Simulation summary

Task: estimate the r²SCAN+rVV10 result for the band of the O-H stretch of hydrogen-bonded OH bonded to Si (the lower in wavenumber of 2 such; one mode per cell) at the reacting site after the step O-H* + SiMe3(NMe2) → O-SiMe3* + HNMe2 on α-quartz SiO2(0001) with 9.7 geminal silanols per nm² (1.4 nm² cell) (remark: the product may have lower forms).
Answer: mean length of the stretching bonds 0.984 Å, Cartesian force constant between the bond's two atoms (along the bond) 39.2 eV/Å² and hydrogen-bond length from H to O 1.73 Å